Simulation summary

HSE06 hybrid DFT run on BaY2ZnO5 (Pnma), (011) surface, ending in Zn over O, from the bulk band edges finished: electron affinity (EA) = 0.58 eV
r²SCAN+rVV10 run on WMo3Se4S4 (0001) (P3m1), outermost layer S, subsurface W, S and Se, from the bulk band edges finished: valence band maximum below the vacuum level = 5.28 eV
HSE06 hybrid DFT run on Ca3InP3 (Pnma), In on Ca's site, site 4c at 0.27 0.25 0.29 (remark: further charges may be stable) finished: ε(+/0) − Ev = 1.25 eV, Ec − ε(+/0) = 0.43 eV, ε(0/−) − Ev = 1.40 eV, Ec − ε(0/−) = 0.28 eV
PBE0 run on cubic indium sesquioxide, Va_{In}-Si_{In} (remark: the host may rearrange around Si_In–v_In(+3); the host may rearrange around Si_In–v_In(+2)) finished: ε(3+/2+) − Ev = 0.70 eV
r2SCAN meta-GGA run on Ni3PtSi4 (P21/m), dilute Ga solute (remark: it replaces Si; with a chemical potential of -0.31 eV for the replaced atom) finished: solution energy relative to the elemental solute = -0.35 eV
HSE06 hybrid DFT run on γ-selenium(IV) oxide (010) (Pmc21), outermost layer a half-occupied layer of O, subsurface Se (out of SeO), O (out of SeO), O, a half-occupied layer of O and Se, from the bulk band edges finished: electron affinity (EA) = 3.72 eV
r²SCAN+U run on W(PO4)F (001) (C2/c), outermost layer O, subsurface O and W, from the bulk band edges finished: valence band maximum below the vacuum level = 8.21 eV
r²SCAN+U run on nickel orthotitanate (111) (Fd-3m), outermost layer a half-occupied layer of Ni, subsurface 4 O finished: sphere-integrated magnetic moment of the topmost nickel atoms = 1.53 Bohr magnetons